tetragonal CaLa3In2 (P4/mmm)
functional: DFT-PBEsol
D_calc: 6.30 g/cm^3
decomposition energy ΔEd (compound minus competing phases): 99 meV per atom
D(EF): 0.85 per eV per atom

monoclinic MgP4 (C2/c)
functional: r²SCAN+rVV10
D_calc: 2.53 g/cm^3
cohesive energy (E_coh): 3.61 eV per atom
expt.: MgP4 (CdP4 type, P21/c): density = 2.56 g/cm³ (powder, directly measured density)

rhombohedral Na2Hg7 (R-3m)
functional: DFT (r2SCAN)
D_calc: 10.76 g/cm^3
decomposition energy ΔEd (compound minus competing phases): 15 meV per atom
cohesive energy (E_coh): 0.78 eV per atom
D(EF): 0.36 per eV per atom

KCaWReO8 (I-4)
functional: DFT (r2SCAN)
D_calc: 5.48 g/cm^3
decomposition energy ΔEd (compound minus competing phases): 23 meV per atom
cohesive energy (E_coh): 5.87 eV per atom

orthorhombic HgGeS (Pmn21)
functional: r²SCAN+rVV10
D_calc: 6.90 g/cm^3
decomposition energy ΔEd (compound minus competing phases): 55 meV per atom
cohesive energy (E_coh): 2.75 eV per atom

orthorhombic GaBi (Pbcm)
functional: r²SCAN+rVV10
D_calc: 8.59 g/cm^3
cohesive energy (E_coh): 2.76 eV per atom
D(EF): 0.17 per eV per atom

cubic Laves phase YCo2 (Fd-3m)
functional: DFT (r2SCAN)
D_calc: 7.44 g/cm^3
decomposition energy ΔEd (compound minus competing phases): 51 meV per atom
cohesive energy (E_coh): 4.61 eV per atom
D(EF): 1.05 per eV per atom

tetragonal Cd4SiAs4 (I41/amd)
functional: r²SCAN+rVV10
D_calc: 5.99 g/cm^3
decomposition energy ΔEd (compound minus competing phases): 140 meV per atom
cohesive energy (E_coh): 2.52 eV per atom

orthorhombic NdCrMnB6 (Imm2)
functional: DFT (r2SCAN)
D_calc: 6.18 g/cm^3
D(EF): 0.226 per eV per atom

trigonal BaBi2O6 (P-31m)
functional: r²SCAN+rVV10
D_calc: 6.96 g/cm^3
decomposition energy ΔEd (compound minus competing phases): 8 meV per atom
cohesive energy (E_coh): 4.23 eV per atom

tetragonal Cs3NaMgSe2I2 (I-4m2)
functional: r²SCAN+rVV10
D_calc: 4.24 g/cm^3
decomposition energy ΔEd (compound minus competing phases): 26 meV per atom
cohesive energy (E_coh): 3.08 eV per atom

tetragonal HfNbC2 (I41/amd)
functional: DFT (r2SCAN)
D_calc: 10.38 g/cm^3
decomposition energy ΔEd (compound minus competing phases): 6 meV per atom
cohesive energy (E_coh): 7.88 eV per atom
D(EF): 0.26 per eV per atom

orthorhombic Pd4BH3 (Pbam)
functional: DFT (r2SCAN)
D_calc: 9.37 g/cm^3
decomposition energy ΔEd (compound minus competing phases): 83 meV per atom
cohesive energy (E_coh): 3.78 eV per atom
D(EF): 0.20 per eV per atom

cubic ZrPtSn (F-43m)
functional: DFT (r2SCAN)
D_calc: 10.37 g/cm^3
decomposition energy ΔEd (compound minus competing phases): -266 meV per atom
cohesive energy (E_coh): 6.00 eV per atom

hexagonal InMo3Te3 (P63/m)
functional: DFT (r2SCAN)
D_calc: 7.10 g/cm^3
decomposition energy ΔEd (compound minus competing phases): -4 meV per atom
cohesive energy (E_coh): 4.02 eV per atom

ZnAlP2N5 (Cm)
functional: DFT (r2SCAN)
D_calc: 3.87 g/cm^3
decomposition energy ΔEd (compound minus competing phases): 139 meV per atom
cohesive energy (E_coh): 4.64 eV per atom